Calculated properties

Formula & Space group & Theory & Remark & Result \\
\hline
Y$_3$RuZn$_2$ & P4/mmm & DFT-r2SCAN & - & states at the Fermi level per eV per atom of its element (Y 4d) 0.81; states at the Fermi level per eV per atom of its element (Ru 4d) 0.46; states at the Fermi level per eV per atom of its element (Zn 3d) 0.016 \\
LaPdGa$_2$ & R$\bar{3}$m & DFT-r2SCAN & - & energy of formation -0.80 eV per atom \\
SrIr$_5$Zn$_7$ & Imm2 & DFT-r2SCAN & - & nearest neighbours (Ir–Zn) 2.55 Å; nearest neighbours (Zn–Zn) 2.71 Å; nearest neighbours (Sr–Zn) 2.91 Å \\
trimolybdenum phosphide & I$\bar{4}$2m & DFT-r2SCAN & metallic, and in good metals electrons carry most of the heat & electronic thermal conductivity by Wiedemann Franz at 300 K 4.9 W/(m K); bulk over shear modulus 2.52; longitudinal sound speed 6.71 km/s; transverse sound speed 3.42 km/s; mean sound speed 3.83 km/s; Debye temperature 468 K; minimum lattice thermal conductivity 1.3 W/(m K) \\
InSnF$_3$ & Cmcm & r²SCAN+rVV10 shifted to the HSE06 gap & - & calculated onset above band gap 0.22 eV; onset of direct absorption at 10 per μm 2.81 eV; direct absorption at 589 nm 0.00 per μm; efficiency of an ideal solar cell 0.5 μm thick by direct absorption 10.9 % \\
Ti$_4$ZnSi$_7$ & I$\bar{4}$m2 & DFT-r2SCAN & - & plasma frequency 2.69 eV; rms Fermi velocity 3.28 ×10⁵ m/s; resistivity times mean free path 24.1 ×10⁻¹⁶ Ω m²; lowest plasma frequency 1.67 eV; highest plasma frequency 3.07 eV; resistivity times mean free path along best axis 18.5 ×10⁻¹⁶ Ω m² \\
Mg9In2Bi & P4/mmm & DFT-r2SCAN & - & elastic constant (C11) 71.3 GPa; elastic constant (C12) 31.5 GPa; elastic constant (C13) 28.8 GPa; elastic constant (C33) 75.6 GPa; elastic constant (C44) 19.2 GPa; elastic constant (C66) 23.6 GPa \\
Y$_6$CrBi$_2$ & P$\bar{6}$2m & r²SCAN+rVV10 & - & states at the Fermi level 0.51 per eV per atom \\
Sn$_3$(AsO$_4$)F$_3$ & R3 & DFT-r2SCAN & - & elastic constant (C11) 27.6 GPa; elastic constant (C12) 6.5 GPa; elastic constant (C13) 5.8 GPa; elastic constant (C33) 49.3 GPa; elastic constant (C44) 12.3 GPa; elastic constant (C14) 3.3 GPa \\
Fr$_2$B$_2$S$_5$ & Cmcm & r²SCAN+rVV10 & - & mean Bader basin volume (Fr) 44.3 Å³; mean Bader basin volume (B) 4.9 Å³; mean Bader basin volume (S) 35.3 Å³ \\
LaPdAl$_2$ & Cmcm & DFT-r2SCAN & - & width of hyperbolic range 0.00 eV; mean interband ε2 from 800 to 2500 nm 32 \\
Pd$_7$Pt$_2$Bi$_2$ & Imm2 & DFT-r2SCAN & - & unscreened plasma energy of free electrons 3.46 eV; least unscreened plasma energy over polarisations 3.17 eV; plasmonic quality −ε1/ε2 at 633 nm 0.51; sunlight absorbed by an opaque piece 32 %; daylight through a 10 nm film 22 %; width of hyperbolic range 0.00 eV \\
NiPt & Cmcm & DFT-r2SCAN & - & absorption of a small sphere in water (400 to 700 nm) 13 μm²/μm³; absorption of a small sphere in water (700 to 1350 nm) 3.6 μm²/μm³ \\
Mn$_5$Al & C2/m & DFT-r2SCAN & - & largest spin moment within a sphere 3.72 μB \\
Ba$_6$SrCa$_8$ & R$\bar{3}$ & DFT-r2SCAN & - & volume 52.7 Å³ per atom \\
CuAg$_8$ & Immm & DFT-r2SCAN & - & interband ε2 (3 eV) 1.6; interband ε2 (5 eV) 4.0 \\